Relaxed structures from a DFT study of a free-standing 1.94 nm diameter [110] nanowire of NiAl (Pm-3m); 102 atoms per repeat

They can include metastable forms, forms that only their symmetry keeps from distorting, and reference structures, such as a clean host or a free molecule. Many lattices were held, and may come from another functional.

A wire (51 Al and 51 Ni atoms), relaxed in PBEsol:
102
Lattice="4.0469 0 0 0 30 0 0 -15 25.9808" pbc="T F F"
Ni 2.023 5.629 3.879
Ni 0 7.5 3.886
Ni 2.023 9.37 3.879
Al 2.023 3.526 5.14
Al 0 5.422 5.083
Al 0 9.578 5.083
Al 2.023 11.474 5.14
Al 2.023 7.5 5.214
Ni 0 3.418 6.566
Ni 2.023 5.477 6.629
Ni 0 7.5 6.635
Ni 2.023 9.523 6.629
Ni 0 11.582 6.566
Ni 2.023 1.625 6.679
Ni 2.023 13.375 6.679
Al 0 1.358 7.907
Al 0 13.642 7.907
Al 2.023 3.494 8.034
Al 0 5.454 7.988
Al 2.023 7.5 8.011
Al 0 9.546 7.988
Al 2.023 11.506 8.034
Al 2.023 -0.468 8.14
Al 2.023 15.468 8.14
Ni 0 3.432 9.437
Ni 2.023 5.496 9.429
Ni 0 7.5 9.395
Ni 2.023 9.504 9.429
Ni 0 11.568 9.437
Ni 0 -0.442 9.533
Ni 2.023 1.53 9.488
Ni 2.023 13.47 9.488
Ni 0 15.442 9.533
Al 0 5.493 10.841
Al 2.023 7.5 10.843
Al 0 9.507 10.841
Al 2.023 -0.68 10.901
Al 0 1.464 10.875
Al 2.023 3.504 10.87
Al 2.023 11.496 10.87
Al 0 13.536 10.875
Al 2.023 15.68 10.901
Ni 0 -0.472 12.303
Ni 2.023 1.469 12.282
Ni 0 3.479 12.27
Ni 2.023 5.514 12.262
Ni 0 7.5 12.279
Ni 2.023 9.487 12.262
Ni 0 11.521 12.27
Ni 2.023 13.531 12.282
Ni 0 15.472 12.303
Al 2.023 -0.677 13.7
Al 0 1.469 13.682
Al 2.023 3.5 13.687
Al 0 5.51 13.697
Al 2.023 7.5 13.709
Al 0 9.49 13.697
Al 2.023 11.5 13.687
Al 0 13.531 13.682
Al 2.023 15.677 13.7
Ni 0 -0.454 15.078
Ni 2.023 1.491 15.063
Ni 0 3.501 15.094
Ni 2.023 5.485 15.131
Ni 2.023 9.515 15.131
Ni 0 11.499 15.094
Ni 2.023 13.509 15.063
Ni 0 15.454 15.078
Ni 0 7.5 15.17
Al 2.023 -0.607 16.508
Al 0 1.526 16.474
Al 0 13.474 16.474
Al 2.023 15.607 16.508
Al 2.023 3.455 16.555
Al 0 5.476 16.553
Al 2.023 7.5 16.571
Al 0 9.524 16.553
Al 2.023 11.545 16.555
Ni 0 -0.315 17.767
Ni 0 15.315 17.767
Ni 0 7.5 17.947
Ni 2.023 1.437 17.957
Ni 0 3.473 17.992
Ni 2.023 5.446 17.98
Ni 2.023 9.554 17.98
Ni 0 11.527 17.992
Ni 2.023 13.563 17.957
Al 0 1.446 19.368
Al 0 5.515 19.374
Al 2.023 7.5 19.412
Al 0 9.485 19.374
Al 0 13.554 19.368
Al 2.023 3.389 19.503
Al 2.023 11.611 19.503
Ni 0 3.584 20.701
Ni 0 11.416 20.701
Ni 0 7.5 20.818
Ni 2.023 5.439 20.893
Ni 2.023 9.562 20.893
Al 0 5.478 22.164
Al 2.023 7.5 22.218
Al 0 9.522 22.164

A wire (51 Al and 51 Ni atoms), relaxed in r2SCAN:
102
Lattice="4.0469 0 0 0 30 0 0 -15 25.9808" pbc="T F F"
Ni 2.023 5.61 3.892
Ni 0 7.501 3.888
Ni 2.023 9.391 3.891
Al 0 5.421 5.088
Al 0 9.579 5.088
Al 2.023 3.527 5.156
Al 2.023 7.501 5.205
Al 2.023 11.473 5.156
Ni 0 3.42 6.577
Ni 2.023 5.48 6.627
Ni 0 7.5 6.635
Ni 2.023 9.52 6.627
Ni 0 11.58 6.577
Ni 2.023 1.617 6.683
Ni 2.023 13.382 6.683
Al 0 1.357 7.914
Al 0 13.643 7.914
Al 2.023 3.495 8.033
Al 0 5.457 7.992
Al 2.023 7.5 8.014
Al 0 9.543 7.992
Al 2.023 11.506 8.033
Al 2.023 -0.467 8.156
Al 2.023 15.467 8.156
Ni 0 3.44 9.44
Ni 2.023 5.496 9.428
Ni 0 7.5 9.408
Ni 2.023 9.504 9.428
Ni 0 11.56 9.44
Ni 0 -0.444 9.534
Ni 2.023 1.532 9.483
Ni 2.023 13.468 9.483
Ni 0 15.443 9.534
Al 0 5.494 10.844
Al 2.023 7.5 10.849
Al 0 9.506 10.844
Al 2.023 -0.67 10.897
Al 0 1.464 10.87
Al 2.023 3.505 10.867
Al 2.023 11.495 10.867
Al 0 13.536 10.87
Al 2.023 15.67 10.898
Ni 0 -0.47 12.303
Ni 2.023 1.466 12.273
Ni 0 3.48 12.268
Ni 2.023 5.503 12.267
Ni 0 7.5 12.278
Ni 2.023 9.497 12.267
Ni 0 11.52 12.267
Ni 2.023 13.534 12.273
Ni 0 15.47 12.304
Al 2.023 -0.662 13.702
Al 0 1.466 13.681
Al 2.023 3.497 13.685
Al 0 5.507 13.697
Al 2.023 7.5 13.707
Al 0 9.493 13.697
Al 2.023 11.503 13.685
Al 0 13.534 13.681
Al 2.023 15.662 13.702
Ni 0 -0.454 15.076
Ni 2.023 1.494 15.065
Ni 0 3.492 15.088
Ni 2.023 5.486 15.128
Ni 2.023 9.514 15.128
Ni 0 11.508 15.088
Ni 2.023 13.506 15.065
Ni 0 15.454 15.077
Ni 0 7.5 15.165
Al 2.023 -0.598 16.5
Al 0 1.519 16.474
Al 0 13.48 16.474
Al 2.023 15.598 16.5
Al 2.023 3.46 16.552
Al 0 5.478 16.551
Al 2.023 7.5 16.566
Al 0 9.522 16.551
Al 2.023 11.54 16.552
Ni 0 -0.318 17.769
Ni 0 15.318 17.769
Ni 2.023 1.448 17.949
Ni 2.023 13.551 17.949
Ni 0 3.473 17.988
Ni 2.023 5.445 17.982
Ni 0 7.5 17.95
Ni 2.023 9.556 17.982
Ni 0 11.526 17.987
Al 0 1.453 19.35
Al 0 5.51 19.378
Al 2.023 7.5 19.414
Al 0 9.49 19.378
Al 0 13.547 19.35
Al 2.023 3.391 19.498
Al 2.023 11.609 19.498
Ni 0 3.573 20.706
Ni 0 11.427 20.706
Ni 0 7.5 20.81
Ni 2.023 5.426 20.904
Ni 2.023 9.574 20.904
Al 0 5.492 22.147
Al 0 9.509 22.147
Al 2.023 7.5 22.203
